Computed values

r²SCAN with half a core hole gives an O atom (neighbours Ga at 1.82 Å (which has 4 O), Zn at 2.08 Å (4 O), Zn at 2.09 Å (4 O), In at 2.26 Å (4 O); 2.1 Å from the defect) at an O vacancy (charge 0; the missing O was bonded to 1 In and 2 Ga; nearest metals In at 1.6 Å, Ga at 1.7 Å, Ga at 2.2 Å, Zn at 3.4 Å and Zn at 3.5 Å) in amorphous mixed oxide of indium, gallium and zinc in the atomic proportions 2:1:1 (1 eV broadening, energies calibrated against the measured ZnO peak) (remark: such values missed their lab check; a learned potential made the glass) an onset of the O K-edge absorption (where the cross-section reaches 0.25 Mb) of 531.87 eV, a centroid of the O K-edge absorption (over 528 to 548 eV) of 538.95 eV, a peak energy of the O K-edge absorption (1st of 4 peaks) of 534.0 eV, a peak energy of the O K-edge absorption (2nd of 4 peaks) of 538.0 eV, a peak energy of the O K-edge absorption (3rd of 4 peaks) of 542.3 eV and a peak energy of the O K-edge absorption (4th of 4 peaks) of 546.4 eV.
r²SCAN with half a core hole predicts that an O atom (neighbours Ga at 1.88 Å (which has 6 O), Ga at 1.92 Å (5 O), Zn at 1.94 Å (4 O), Zn at 2.37 Å (5 O)) in amorphous mixed oxide of indium, gallium and zinc in the atomic proportions 3:2:1 (non-defective cell, melt-quench realization 6, spectrum broadened by 1 eV, photon energies calibrated using the experimental ZnO peak) (remark: such values missed their lab check; a learned potential made the glass) has an onset of the O K-edge absorption (where the cross-section reaches 0.25 Mb) of 532.58 eV, a centroid of the O K-edge absorption (over 528 to 548 eV) of 539.28 eV, a peak energy of the O K-edge absorption (1st of 4 peaks) of 535.1 eV, a peak energy of the O K-edge absorption (2nd of 4 peaks) of 537.7 eV, a peak energy of the O K-edge absorption (3rd of 4 peaks) of 541.5 eV and a peak energy of the O K-edge absorption (4th of 4 peaks) of 543.6 eV.
r²SCAN with half a core hole gives an O atom (neighbours Zn at 1.92 Å (which has 4 O), In at 2.07 Å (5 O), In at 2.10 Å (6 O), In at 2.42 Å (6 O); 1.86 Å from the defect) at an O vacancy (charge +2; the missing O was bonded to 3 In and 1 Zn; nearest metals Zn at 1.9 Å, In at 2.3 Å, In at 2.6 Å, In at 2.7 Å and In at 3.2 Å) in amorphous indium zinc oxide with an atomic In:Zn ratio of 2:1 (1 eV broadening, energies calibrated against the measured ZnO peak) (remark: such values missed their lab check; a learned potential made the glass) an onset of the O K-edge absorption (where the cross-section reaches 0.25 Mb) of 531.76 eV, a centroid of the O K-edge absorption (over 528 to 548 eV) of 538.47 eV, a peak energy of the O K-edge absorption (1st of 3 peaks) of 533.9 eV, a peak energy of the O K-edge absorption (2nd of 3 peaks) of 538.0 eV and a peak energy of the O K-edge absorption (3rd of 3 peaks) of 544.3 eV.
r²SCAN with a full core hole predicts that an O atom (neighbours Zn at 1.91 Å (which has 4 O), Zn at 1.92 Å (4 O), In at 2.09 Å (6 O)) in amorphous indium zinc oxide with an atomic In:Zn ratio of 1:3 (non-defective cell, melt-quench realization 6, spectrum broadened by 1 eV, photon energies calibrated using the experimental ZnO peak) (remark: such values missed their lab check; a learned potential made the glass) has an onset of the O K-edge absorption (where the cross-section reaches 0.25 Mb) of 531.65 eV, a centroid of the O K-edge absorption (over 528 to 548 eV) of 538.28 eV, a peak energy of the O K-edge absorption (1st of 2 peaks) of 533.8 eV and a peak energy of the O K-edge absorption (2nd of 2 peaks) of 536.2 eV.
LAK with a full core hole on r²SCAN geometries gives an O atom (neighbours Zn at 1.86 Å (which has 4 O), Zn at 1.90 Å (4 O), In at 2.09 Å (5 O)) in amorphous mixed oxide of indium, gallium and zinc in the atomic proportions 2:1:3 (non-defective cell, melt-quench realization 3, spectrum broadened by 1 eV, photon energies calibrated using the experimental ZnO peak) (remark: such values missed their lab check; a learned potential made the glass) an onset of the O K-edge absorption (where the cross-section reaches 0.25 Mb) of 531.60 eV, a centroid of the O K-edge absorption (over 528 to 548 eV) of 538.34 eV, a peak energy of the O K-edge absorption (1st of 3 peaks) of 534.6 eV, a peak energy of the O K-edge absorption (2nd of 3 peaks) of 537.9 eV and a peak energy of the O K-edge absorption (3rd of 3 peaks) of 544.1 eV.
r²SCAN with a full core hole gives an O atom (neighbours Zn at 1.88 Å (which has 4 O), Zn at 1.90 Å (4 O), Zn at 1.90 Å (4 O)) in amorphous gallium zinc oxide with an atomic Ga:Zn ratio of 1:5 (non-defective cell, melt-quench realization 5, spectrum broadened by 1 eV, photon energies calibrated using the experimental ZnO peak) (remark: such values missed their lab check; a learned potential made the glass) an onset of the O K-edge absorption (where the cross-section reaches 0.25 Mb) of 531.51 eV, a centroid of the O K-edge absorption (over 528 to 548 eV) of 538.80 eV, a peak energy of the O K-edge absorption (1st of 3 peaks) of 534.6 eV, a peak energy of the O K-edge absorption (2nd of 3 peaks) of 538.5 eV and a peak energy of the O K-edge absorption (3rd of 3 peaks) of 546.8 eV.
LAK with a full core hole on r²SCAN geometries gives an O atom (neighbours Ga at 1.91 Å (which has 4 O), Ga at 1.92 Å (4 O), Ga at 1.95 Å (5 O); 1.63 Å from the defect) at an O vacancy (charge +2; the missing O was bonded to 2 Ga and 1 Zn; nearest metals Ga at 1.8 Å, Zn at 2.4 Å, Ga at 2.5 Å, Ga at 3.2 Å and Ga at 3.5 Å) in amorphous gallium zinc oxide with an atomic Ga:Zn ratio of 5:1 (1 eV broadening, energies calibrated against the measured ZnO peak) (remark: such values missed their lab check; a learned potential made the glass) an onset of the O K-edge absorption (where the cross-section reaches 0.25 Mb) of 532.41 eV, a centroid of the O K-edge absorption (over 528 to 548 eV) of 538.69 eV, a peak energy of the O K-edge absorption (1st of 3 peaks) of 533.9 eV, a peak energy of the O K-edge absorption (2nd of 3 peaks) of 537.0 eV and a peak energy of the O K-edge absorption (3rd of 3 peaks) of 540.4 eV.
r²SCAN with half a core hole predicts that an O atom (neighbours Ga at 1.98 Å (which has 5 O), In at 2.07 Å (4 O), In at 2.08 Å (5 O); 3.18 Å from the defect) at an O vacancy (charge +2; the missing O was bonded to 2 In, 1 Ga and 1 Zn; nearest metals In at 2.3 Å, Zn at 2.5 Å, In at 3.0 Å, Ga at 3.3 Å and Ga at 3.4 Å) in non-crystalline InGaZnO4 formed by cooling at 270 kelvin per picosecond (1 eV broadening, energies calibrated against the measured ZnO peak) (remark: such values missed their lab check; a learned potential made the glass; includes a lasting rearrangement of the glass) has an onset of the O K-edge absorption (where the cross-section reaches 0.25 Mb) of 531.23 eV, a centroid of the O K-edge absorption (over 528 to 548 eV) of 538.60 eV, a peak energy of the O K-edge absorption (1st of 4 peaks) of 533.1 eV, a peak energy of the O K-edge absorption (2nd of 4 peaks) of 534.9 eV, a peak energy of the O K-edge absorption (3rd of 4 peaks) of 540.3 eV and a peak energy of the O K-edge absorption (4th of 4 peaks) of 543.9 eV.
LAK with a full core hole on r²SCAN geometries predicts that the mean spectrum of 8 random O atoms in amorphous In-Ga oxide (In:Ga = 1:5) (defect-free, quenched sample 5, 1 eV broadening, energy scale calibrated to ZnO's measured peak) (remark: such values missed their lab check; a learned potential made the glass) has an onset of the O K-edge absorption (where the cross-section reaches 0.25 Mb) of 532.64 eV, a centroid of the O K-edge absorption (over 528 to 548 eV) of 538.80 eV, a peak energy of the O K-edge absorption (1st of 2 peaks) of 534.4 eV and a peak energy of the O K-edge absorption (2nd of 2 peaks) of 537.8 eV.
r²SCAN with half a core hole predicts that an O atom (neighbours Zn at 1.87 Å (which has 3 O), Zn at 1.96 Å (4 O), Zn at 1.97 Å (5 O), In at 2.26 Å (5 O); 2.96 Å from the defect) at an O vacancy (charge +2; the missing O was bonded to 1 Ga and 2 Zn; nearest metals Zn at 2.4 Å, Zn at 2.5 Å, Ga at 3.0 Å, Zn at 3.1 Å and Ga at 3.3 Å) in amorphous mixed oxide of indium, gallium and zinc in the atomic proportions 1:1:2 (1 eV broadening, energies calibrated against the measured ZnO peak) (remark: such values missed their lab check; a learned potential made the glass) has an onset of the O K-edge absorption (where the cross-section reaches 0.25 Mb) of 531.69 eV, a centroid of the O K-edge absorption (over 528 to 548 eV) of 539.11 eV, a peak energy of the O K-edge absorption (1st of 4 peaks) of 535.8 eV, a peak energy of the O K-edge absorption (2nd of 4 peaks) of 539.4 eV, a peak energy of the O K-edge absorption (3rd of 4 peaks) of 544.1 eV and a peak energy of the O K-edge absorption (4th of 4 peaks) of 547.5 eV.
r²SCAN with half a core hole gives an O atom (neighbours In at 2.09 Å (which has 5 O), In at 2.21 Å (6 O), In at 2.27 Å (6 O), In at 2.28 Å (6 O)) in amorphous In-Ga-Zn oxide (In:Ga:Zn = 4:2:3) (defect-free, quenched sample 5, 1 eV broadening, energy scale calibrated to ZnO's measured peak) (remark: such values missed their lab check; a learned potential made the glass) an onset of the O K-edge absorption (where the cross-section reaches 0.25 Mb) of 531.02 eV, a centroid of the O K-edge absorption (over 528 to 548 eV) of 538.57 eV, a peak energy of the O K-edge absorption (1st of 4 peaks) of 533.0 eV, a peak energy of the O K-edge absorption (2nd of 4 peaks) of 537.7 eV, a peak energy of the O K-edge absorption (3rd of 4 peaks) of 540.0 eV and a peak energy of the O K-edge absorption (4th of 4 peaks) of 545.1 eV.
LAK with a full core hole on r²SCAN geometries gives an O atom (neighbours Ga at 1.83 Å (which has 5 O), Ga at 1.89 Å (5 O), In at 2.24 Å (6 O)) in amorphous mixed oxide of indium, gallium and zinc in the atomic proportions 1:2:1 (non-defective cell, melt-quench realization 8, spectrum broadened by 1 eV, photon energies calibrated using the experimental ZnO peak) (remark: such values missed their lab check; a learned potential made the glass) an onset of the O K-edge absorption (where the cross-section reaches 0.25 Mb) of 532.28 eV, a centroid of the O K-edge absorption (over 528 to 548 eV) of 538.43 eV, a peak energy of the O K-edge absorption (1st of 2 peaks) of 534.0 eV and a peak energy of the O K-edge absorption (2nd of 2 peaks) of 536.7 eV.
r²SCAN with a full core hole gives an O atom (neighbours Ga at 1.90 Å (which has 5 O), In at 2.04 Å (6 O), In at 2.07 Å (5 O); 3.62 Å from the defect) at an O vacancy (charge 0; the missing O was bonded to 1 In and 2 Ga; nearest metals Ga at 1.4 Å, Ga at 2.0 Å, In at 2.1 Å, Ga at 3.4 Å and Ga at 3.4 Å) in amorphous indium gallium oxide with an atomic In:Ga ratio of 1:2 (1 eV broadening, energies calibrated against the measured ZnO peak) (remark: such values missed their lab check; a learned potential made the glass) an onset of the O K-edge absorption (where the cross-section reaches 0.25 Mb) of 531.50 eV, a centroid of the O K-edge absorption (over 528 to 548 eV) of 538.88 eV, a peak energy of the O K-edge absorption (1st of 2 peaks) of 532.5 eV and a peak energy of the O K-edge absorption (2nd of 2 peaks) of 538.5 eV.
LAK with a full core hole on r²SCAN geometries predicts that an O atom (of a hydroxyl; neighbours Ga at 1.88 Å (which has 4 O), Zn at 1.98 Å (4 O); H at 1.037 Å; 1.04 Å from the defect) at interstitial H (charge +1; as a hydroxyl; nearest metals Ga at 2.3 Å, Zn at 2.4 Å, Ga at 2.4 Å, Ga at 2.6 Å and Zn at 2.7 Å) in amorphous gallium zinc oxide with an atomic Ga:Zn ratio of 1:2 (1 eV broadening, energies calibrated against the measured ZnO peak) (remark: such values missed their lab check; a learned potential made the glass) has an onset of the O K-edge absorption (where the cross-section reaches 0.25 Mb) of 533.59 eV, a centroid of the O K-edge absorption (over 528 to 548 eV) of 539.63 eV, a peak energy of the O K-edge absorption (1st of 3 peaks) of 535.9 eV, a peak energy of the O K-edge absorption (2nd of 3 peaks) of 539.8 eV and a peak energy of the O K-edge absorption (3rd of 3 peaks) of 545.3 eV.
LAK with a full core hole on r²SCAN geometries predicts that an O atom (neighbours In at 2.11 Å (which has 5 O), In at 2.12 Å (6 O), In at 2.13 Å (4 O); 2.41 Å from the defect) at an O vacancy (charge +2; the missing O was bonded to 4 In; nearest metals In at 2.4 Å, In at 2.4 Å, In at 2.6 Å, In at 2.7 Å and In at 3.6 Å) in amorphous indium zinc oxide with an atomic In:Zn ratio of 5:1 (1 eV broadening, energies calibrated against the measured ZnO peak) (remark: such values missed their lab check; a learned potential made the glass) has an onset of the O K-edge absorption (where the cross-section reaches 0.25 Mb) of 531.14 eV, a centroid of the O K-edge absorption (over 528 to 548 eV) of 538.12 eV, a peak energy of the O K-edge absorption (1st of 3 peaks) of 533.9 eV, a peak energy of the O K-edge absorption (2nd of 3 peaks) of 540.8 eV and a peak energy of the O K-edge absorption (3rd of 3 peaks) of 546.5 eV.
r²SCAN with a full core hole predicts that an O atom (neighbours Ga at 1.86 Å (which has 4 O), Ga at 1.87 Å (4 O), Ga at 1.91 Å (4 O)) in amorphous Ga-Zn oxide (Ga:Zn = 2:1) (defect-free, quenched sample 7, 1 eV broadening, energy scale calibrated to ZnO's measured peak) (remark: such values missed their lab check; a learned potential made the glass) has an onset of the O K-edge absorption (where the cross-section reaches 0.25 Mb) of 533.02 eV, a centroid of the O K-edge absorption (over 528 to 548 eV) of 539.08 eV, a peak energy of the O K-edge absorption (1st of 2 peaks) of 535.3 eV and a peak energy of the O K-edge absorption (2nd of 2 peaks) of 543.4 eV.
r²SCAN with half a core hole gives an O atom (neighbours Ga at 1.97 Å (which has 4 O), In at 2.17 Å (5 O), In at 2.22 Å (6 O), In at 2.24 Å (5 O); 2.65 Å from the defect) at an O vacancy (charge 0; the missing O was bonded to 4 In; nearest metals In at 1.8 Å, In at 1.9 Å, In at 2.4 Å, In at 2.5 Å and Ga at 3.5 Å) in amorphous In-Ga oxide (In:Ga = 2:1) (1 eV broadening, energy scale calibrated to ZnO's measured peak) (remark: such values missed their lab check; a learned potential made the glass) an onset of the O K-edge absorption (where the cross-section reaches 0.25 Mb) of 531.86 eV, a centroid of the O K-edge absorption (over 528 to 548 eV) of 538.42 eV, a peak energy of the O K-edge absorption (1st of 3 peaks) of 533.8 eV, a peak energy of the O K-edge absorption (2nd of 3 peaks) of 538.6 eV and a peak energy of the O K-edge absorption (3rd of 3 peaks) of 545.3 eV.
r²SCAN with half a core hole predicts that an O atom (neighbours Ga at 2.01 Å (which has 4 O), In at 2.17 Å (5 O), In at 2.19 Å (6 O), In at 2.22 Å (5 O); 1.63 Å from the defect) at an O vacancy (charge +2; the missing O was bonded to 4 In; nearest metals In at 2.1 Å, In at 2.2 Å, In at 2.2 Å, In at 2.2 Å and Ga at 3.4 Å) in amorphous indium gallium oxide with an atomic In:Ga ratio of 1:1 (1 eV broadening, energies calibrated against the measured ZnO peak) (remark: such values missed their lab check; a learned potential made the glass) has an onset of the O K-edge absorption (where the cross-section reaches 0.25 Mb) of 531.94 eV, a centroid of the O K-edge absorption (over 528 to 548 eV) of 538.43 eV, a peak energy of the O K-edge absorption (1st of 4 peaks) of 533.7 eV, a peak energy of the O K-edge absorption (2nd of 4 peaks) of 537.4 eV, a peak energy of the O K-edge absorption (3rd of 4 peaks) of 540.9 eV and a peak energy of the O K-edge absorption (4th of 4 peaks) of 546.3 eV.
r²SCAN with half a core hole predicts that an O atom (neighbours Ga at 1.91 Å (which has 4 O), Zn at 2.05 Å (4 O), In at 2.27 Å (5 O), In at 2.32 Å (5 O); 2.73 Å from the defect) at an O vacancy (charge 0; the missing O was bonded to 3 In; nearest metals In at 1.7 Å, In at 1.9 Å, In at 2.0 Å, In at 3.6 Å and Zn at 3.7 Å) in amorphous In-Ga-Zn oxide (In:Ga:Zn = 3:1:1) (1 eV broadening, energy scale calibrated to ZnO's measured peak) (remark: such values missed their lab check; a learned potential made the glass) has an onset of the O K-edge absorption (where the cross-section reaches 0.25 Mb) of 530.86 eV, a centroid of the O K-edge absorption (over 528 to 548 eV) of 538.41 eV, a peak energy of the O K-edge absorption (1st of 3 peaks) of 534.0 eV, a peak energy of the O K-edge absorption (2nd of 3 peaks) of 538.3 eV and a peak energy of the O K-edge absorption (3rd of 3 peaks) of 547.1 eV.
LAK with a full core hole on r²SCAN geometries predicts that an O atom (neighbours Ga at 1.94 Å (which has 6 O), Ga at 1.97 Å (5 O), In at 2.06 Å (5 O); 2.81 Å from the defect) at an O vacancy (charge 0; the missing O was bonded to 2 In and 1 Ga; nearest metals In at 2.2 Å, In at 2.3 Å, Ga at 2.9 Å, In at 3.0 Å and Zn at 3.4 Å) in amorphous In-Ga-Zn oxide (In:Ga:Zn = 2:3:1) (1 eV broadening, energy scale calibrated to ZnO's measured peak) (remark: such values missed their lab check; a learned potential made the glass; it may ionize in a larger cell) has an onset of the O K-edge absorption (where the cross-section reaches 0.25 Mb) of 530.56 eV, a centroid of the O K-edge absorption (over 528 to 548 eV) of 538.81 eV, a peak energy of the O K-edge absorption (1st of 3 peaks) of 531.2 eV, a peak energy of the O K-edge absorption (2nd of 3 peaks) of 534.8 eV and a peak energy of the O K-edge absorption (3rd of 3 peaks) of 540.5 eV.
r²SCAN with half a core hole gives an O atom (neighbours Zn at 2.02 Å (which has 4 O), Zn at 2.06 Å (4 O), Zn at 2.08 Å (4 O), In at 2.13 Å (5 O); 2.32 Å from the defect) at an O vacancy (charge +2; the missing O was bonded to 3 In and 2 Zn; nearest metals Zn at 2.2 Å, In at 2.4 Å, In at 2.4 Å, Zn at 2.4 Å and In at 2.6 Å) in amorphous indium zinc oxide with an atomic In:Zn ratio of 1:2 (1 eV broadening, energies calibrated against the measured ZnO peak) (remark: such values missed their lab check; a learned potential made the glass) an onset of the O K-edge absorption (where the cross-section reaches 0.25 Mb) of 531.43 eV, a centroid of the O K-edge absorption (over 528 to 548 eV) of 538.61 eV, a peak energy of the O K-edge absorption (1st of 3 peaks) of 534.0 eV, a peak energy of the O K-edge absorption (2nd of 3 peaks) of 538.1 eV and a peak energy of the O K-edge absorption (3rd of 3 peaks) of 544.5 eV.